Calculated properties

formula & space group & theory & per-atom electron population of the occupied Lu(5d) states & normalized first moment of the occupied Lu 5d projected density of states about E$_F$ [eV] & per-atom electron population of the occupied Lu(4f) states & normalized first moment of the occupied Lu 4f projected density of states about E$_F$ [eV] & per-atom electron population of the occupied Pt(5d) states & normalized first moment of the occupied Pt 5d projected density of states about E$_F$ [eV] \\
\hline
LuPt & Pnma, orthorhombic & r²SCAN & 2.0 & -3.04 & 14 & -4.88 & 9.0 & -3.56 \\